Calculated properties

According to HSE12s, LaRuMnSi2 (I-4m2) has a calculated band-gap energy of 0.00 eV.
According to TASK, Li2Nb2Se3S (P3m1) has a reciprocal of the direction-averaged inverse hole effective mass of 0.596 m_e.
At the r2SCAN+SOC level, Ag4Bi (C2/m) shows a mean density of states in a window of roughly ±0.2 eV centred on E_F of 0.240 states/eV per atom.
According to RPA@PBEsol, Nb3Cr5 (Im-3m) (remark: doubtful: it includes the strain energy of another functional's geometry) has an enthalpy of formation of 0.09 eV/atom.